| crystal | case | theory | remark | result |
|---|---|---|---|---|
| β-Si3N4(0001) with 6.0 OH and 6.0 NH per nm² | reaction O-H* + MoCl5 → O-MoCl4* + HCl at a full inhibitor layer of (dimethylamino)trimethylsilane (bound by SiMe3(NMe2) + H* → SiC3H9* + C2H7N; 2.0 per nm²), less one molecule per cell,, 1.50 nm² cell, gas at 10 Pa | transition-state theory on r2SCAN+rVV10 | not checked against measurements; from a constrained structure, not a true saddle; the slab has a lower form; with estimated vibrations | lg(r_net / s⁻¹) per site, competing pathways excluded, T = 250 °C 1.6; lg(r_net / s⁻¹) per site, competing pathways excluded, T = 400 °C 1.2; lg(r_net / s⁻¹) per site, competing pathways excluded, T = 550 °C 0.9 |
| a-SiO2 with a surface OH coverage of 4.1 per nm² | reaction O-[C4H12NSi]* + HfCpCl3 → O-Hf(C5H5)Cl2* + [C4H12NSi]Cl (HfCpCl3 = trichloro(cyclopentadienyl)hafnium) at a full inhibitor layer of bis(dimethylamino)dimethylsilane (bound by SiMe2(NMe2)2 + H* → SiC4H12N* + C2H7N; 2.1 per nm²), less one molecule per cell,, at a gas pressure of 10 Pa, in a 1.45 nm² simulation cell | transition-state theory on ωB97M-V//r2SCAN+rVV10 | not checked against measurements; one patch of a glass that a learned potential made; the reference layer relaxed to a lower form; the slab has a lower form; with estimated vibrations | lg(r_net / s⁻¹) per site, competing pathways excluded, T = 150 °C -11.6; lg(r_net / s⁻¹) per site, competing pathways excluded, T = 250 °C -9.6; lg(r_net / s⁻¹) per site, competing pathways excluded, T = 350 °C -8.3 |
| a-Al2O3 with a surface OH coverage of 7.2 per nm² | reaction O-H* + Ru(C6H6)(chd) → O-Ru(chd)(C6H6·H)* (Ru(C6H6)(chd) = (benzene)(1,3-cyclohexadiene)ruthenium), at a gas pressure of 10 Pa, in a 1.11 nm² simulation cell | transition-state theory on r2SCAN+rVV10 | this method missed its lab check on sticking probabilities; a lower path may exist; includes a surface proton's move; one patch of a glass that a learned potential made; the product can fall back, so it assumes a further step that takes 1 s; the slab has a lower form; with estimated vibrations | lg(r_net / s⁻¹) per site, competing pathways excluded, T = 150 °C -14.9; lg(r_net / s⁻¹) per site, competing pathways excluded, T = 250 °C -14.5; lg(r_net / s⁻¹) per site, competing pathways excluded, T = 350 °C -14.6; lg(r_net / s⁻¹) per site, competing pathways excluded, T = 450 °C -14.7 |
| bare (100) face of TiN | reaction [CH3O]* + RuCp2 → C5H5* + [CH3O]Ru(C5H5)* (RuCp2 = bis(cyclopentadienyl)ruthenium) at a full inhibitor layer of trimethoxy(propyl)silane (bound by Si(nPr)(OMe)3 → SiC5H13O2* + CH3O*; 1.7 per nm²), less one molecule per cell,, at a gas pressure of 10 Pa, in a 1.78 nm² simulation cell | transition-state theory on r2SCAN+rVV10 | not checked against measurements; from a constrained structure, not a true saddle; the constraint may raise the top; with estimated vibrations | lg(r_net / s⁻¹) per site, competing pathways excluded, T = 150 °C -33.7; lg(r_net / s⁻¹) per site, competing pathways excluded, T = 250 °C -27.2; lg(r_net / s⁻¹) per site, competing pathways excluded, T = 350 °C -22.8 |
| bare W(110) | reaction HfI4 → HfI3* + I* at a full inhibitor layer of acetylacetone (enol) (bound by Hacac → C5H7O2* + ½ H2; 2.7 per nm²), 1.48 nm² cell, gas at 10 Pa | transition-state theory on r2SCAN+rVV10 | not checked against measurements; from a constrained structure, not a true saddle; the product can fall back, so it assumes a further step that takes 1 s; with estimated vibrations | lg(r_net / s⁻¹) per site, competing pathways excluded, T = 150 °C -18.3; lg(r_net / s⁻¹) per site, competing pathways excluded, T = 250 °C -17.5; lg(r_net / s⁻¹) per site, competing pathways excluded, T = 350 °C -17.0 |
| bare Ru(0001) surface | reaction Ru(cymene)(chd) → C16H21Ru* + H* (by C-H scission; Ru(cymene)(chd) = (1,3-cyclohexadiene)(p-cymene)ruthenium) at a full inhibitor layer of acetylacetone (enol) (bound by Hacac → C5H7O2* + ½ H2; 2.5 per nm²), at a gas pressure of 10 Pa, in a 1.57 nm² simulation cell | transition-state theory on rev-vdW-DF2//r2SCAN+rVV10 | not checked against measurements; a by-product's leaving isn't counted; a spectator ligand has slipped on or left its metal; assumes that the H is carried off; other bonds change too; the inhibitors move aside, over an unknown barrier; with estimated vibrations | lg(r_net / s⁻¹) per site, competing pathways excluded, T = 150 °C -14.3; lg(r_net / s⁻¹) per site, competing pathways excluded, T = 250 °C -12.1; lg(r_net / s⁻¹) per site, competing pathways excluded, T = 350 °C -10.6 |
| a-TiO2 with a surface OH coverage of 4.1 per nm² | reaction O-H* + TiCl4 → O-TiCl3* + HCl at a full inhibitor layer of butanethiol (bound by BuSH + OH* → C4H9S* + H2O; 2.7 per nm²), at a gas pressure of 10 Pa, in a 1.46 nm² simulation cell | transition-state theory on rev-vdW-DF2//r2SCAN+rVV10 | not checked against measurements; an unconfirmed saddle; one patch of a glass that a learned potential made; the separated products may be too high; with estimated vibrations | lg(r_net / s⁻¹) per site, competing pathways excluded, T = 150 °C 3.5; lg(r_net / s⁻¹) per site, competing pathways excluded, T = 250 °C 4.1; lg(r_net / s⁻¹) per site, competing pathways excluded, T = 350 °C 4.0 |
| amorphous HfO2 with 6.7 OH per nm² | reaction [C4H10O3P]* + Ru(tmm)(CO)3 → [C4H10O3P]Ru(tmm)(CO)2* + CO (Ru(tmm)(CO)3 = tricarbonyl(trimethylenemethane)ruthenium) at a full inhibitor layer of butylphosphonic acid (bound by BuPO3H2 + OH* → PC4H10O3* + H2O; 3.3 per nm²), less one molecule per cell,, 1.19 nm² cell, gas at 10 Pa | transition-state theory on optB88-vdW//r2SCAN+rVV10 | not checked against measurements; an unconfirmed saddle; one patch of a glass that a learned potential made; the separated products may be too high; with estimated vibrations | lg(r_net / s⁻¹) per site, competing pathways excluded, T = 150 °C -10.1; lg(r_net / s⁻¹) per site, competing pathways excluded, T = 250 °C -8.2; lg(r_net / s⁻¹) per site, competing pathways excluded, T = 350 °C -7.0 |
| bare Mo(110) | reaction HfCl4 → HfCl3* + Cl* at a full inhibitor layer of ethanol (bound by EtOH → C2H5O* + ½ H2; 5.9 per nm²), less one molecule per cell,, 1.54 nm² cell, gas at 10 Pa | transition-state theory on r2SCAN+rVV10 | not checked against measurements; from a constrained structure, not a true saddle; its electronic state is in doubt; the inhibitors move aside, over an unknown barrier; the product can fall back, so it assumes a further step that takes 1 s; the reference layer relaxed to a lower form; the top may be a constrained point on the way into the layer; with estimated vibrations | lg(r_net / s⁻¹) per site, competing pathways excluded, T = 150 °C -3.1; lg(r_net / s⁻¹) per site, competing pathways excluded, T = 250 °C -4.7; lg(r_net / s⁻¹) per site, competing pathways excluded, T = 350 °C -6.1 |
| Cu2O(100) with 5.6 bridging OH per nm² (a model of copper's native oxide) | reaction O-H* + Ru(tmm)(CO)3 → O-Ru(CO)3(tmm·H)* (Ru(tmm)(CO)3 = tricarbonyl(trimethylenemethane)ruthenium) at a full inhibitor layer of aniline (bound by aniline + OH* → C6H6N* + H2O; 4.2 per nm²), 1.43 nm² cell, gas at 10 Pa | transition-state theory on optB88-vdW//r2SCAN+rVV10 | not checked against measurements; from a constrained structure, not a true saddle; the final products' energy is unknown; with estimated vibrations | lg(r_net / s⁻¹) per site, competing pathways excluded, T = 150 °C -43.8; lg(r_net / s⁻¹) per site, competing pathways excluded, T = 250 °C -35.6; lg(r_net / s⁻¹) per site, competing pathways excluded, T = 350 °C -30.0 |
| bare Pt(111) surface | reaction Ru(tmm)(CO)3 → Ru(tmm)(CO)2* + CO* (Ru(tmm)(CO)3 = tricarbonyl(trimethylenemethane)ruthenium) at a full inhibitor layer of (dimethylamino)trimethylsilane (bound by SiMe3(NMe2) → SiC5H14N* + ½ H2; 1.8 per nm²), at a gas pressure of 10 Pa, in a 1.67 nm² simulation cell | transition-state theory on optB88-vdW//r2SCAN+rVV10 | not checked against measurements; from a constrained structure, not a true saddle; the inhibitors move aside, over an unknown barrier; the top may be a constrained point on the way into the layer; with estimated vibrations | lg(r_net / s⁻¹) per site, competing pathways excluded, T = 150 °C -8.3; lg(r_net / s⁻¹) per site, competing pathways excluded, T = 250 °C -7.1; lg(r_net / s⁻¹) per site, competing pathways excluded, T = 350 °C -6.2 |